cyclic CH2CH2CH2CH2CHCH adsorbed on the Ru(10-11) surface was studied in rev-vdW-DF2 (remark: this method missed its lab check), where its chemisorption or physisorption energy (negative if bound) equals -1.70 eV and its ΔEf [CH4(g)/H2(g) reference] equals 3.53 eV.
SiH(NMe2)3 adsorbed on fluorinated monoclinic HfO2(-111), with 18.3 F per nm² (undissociated, 0.76 molecules/nm²) was studied in HSE06-D3//r2SCAN+rVV10 (remark: not checked against measurements; the surface is metastable, as it has a lower form; a bond of the surface opens), where its E_slab+ads − E_slab − E_ads,free equals -1.87 eV.
Within r2SCAN+rVV10, HI(ads) on TiN(111) with NH termination, one NH on every next nitrogen lattice site (undissociated, 1.08 molecules/nm²) (remark: not checked against measurements; an idealized termination; at best metastable, as a reacted form is lower in r2SCAN+rVV10) is found to have an E_slab+ads − E_slab − E_ads,free of -0.36 eV.
an otherwise bare InP(110) slab with adsorbed methanol (undissociated, 0.68 molecules/nm²) was studied in r2SCAN+rVV10 (remark: this method missed its lab check), where its E_slab+ads − E_slab − E_ads,free equals -1.02 eV.